Computed values

According to r2SCAN meta-GGA, ordered MgGe0.5Si0.5N2 in I-4, tetragonal has a splitting between the lowest and next conduction bands at the conduction band minimum of 0.06 eV, a smallest separation ΔE_min to the next band for near-edge hole states of 0.18 eV, a m_h* along the lightest direction of 1.69 m_0, a highest hole effective mass in any crystal direction of 2.46 m_0, a splitting between the spin-up and spin-down valence band maxima of 0.00 eV and a splitting between the top two valence bands at the VBM of 0.35 eV.
At the r2SCAN meta-GGA level, HgCd2Te3 in Cmc2_1, orthorhombic shows a B_0 of 40 GPa.
According to r²SCAN, from the elastic constants, ordered Mg0.5Zn0.5O in Pna2_1, orthorhombic has a polycrystalline longitudinal sound velocity of 6.80 km s⁻¹, a polycrystalline shear wave velocity v_s of 3.28 km s⁻¹ and a Θ_D (elastic) of 482 K.
At the HSE06 hybrid DFT level, BeZnSn2As4 in I-42m shows a theoretical bandgap energy of 0.83 eV.
At the r2SCAN meta-GGA level, the (100) surface of Tl2PdSe2 in Pbam shows an E_surf of 0.32 J m-2.
According to r²SCAN+rVV10, Ba2CuO3 in Immm has a B_0 of 96 GPa.
According to GGA-PBEsol, Ba3Nb4O12 in Im-3m, cubic (temperature: 300) has a four-phonon scattering fraction for heat-carrying phonons at 300 K (BTE, PBEsol) of 3.5 % and a thermal-conductivity-weighted median phonon mean free path Λ_50 at 300 K (Boltzmann transport, PBEsol) of 21.1 nm.
At the r2SCAN meta-GGA level, InGeO3 in P-31m, trigonal shows a formation energy per atom of -1.73 eV per atom.
At the DD-RSH-CAM with spin-orbit coupling level, Na5AsSe4Br2 in Amm2, orthorhombic shows a theoretical DD-RSH-CAM direct–fundamental gap difference E_g,dir − E_g of 0.04 eV.
According to spin-polarised G0W0 from HSE06 (with r²SCAN+U's spin-orbit coupling added), ZnMnTi2O6 in R3, rhombohedral (start: HSE06) has a HSE06+G0W0 band gap with spin-orbit coupling of 4.11 eV, a conduction band edge spin splitting (HSE06+G0W0 with SOC) of 0.00 eV and an E(lowest empty d) − E_CBM (G₀W₀/HSE06 + SOC) of 0.00 eV.
At the r2SCAN meta-GGA level, the (10-11) face of CaAl2As2O7 in R32, rhombohedral shows an E_surf of 0.81 J m-2.
At the r2SCAN meta-GGA level, FeCoB2 in P2_1/m, monoclinic shows a theoretical bandgap energy of 0.00 eV.
At the r²SCAN+rVV10 level, ordered CdTe0.75S0.25 in P3m1, trigonal shows a net spin moment of 0.00 Bohr magnetons per atom.
According to r²SCAN+U+rVV10, NaCu(SO4)F in C2/c has a mass density of 3.69 g/cc and an energy relative to the most stable decomposition products of -16 meV atom⁻¹.
According to fully quasi-harmonic phonons in HSE06 (with r²SCAN's k-mesh correction), FeB-type HfSi in Pnma, orthorhombic has a directionally averaged coefficient of linear thermal expansion at 300 K from HSE06 within the full quasiharmonic approximation of 7.5 ppm/K.
At the r2SCAN meta-GGA level, Dy2O2(CO3) in Cmcm, orthorhombic shows a volume per atom of 12.0 A^3/atom.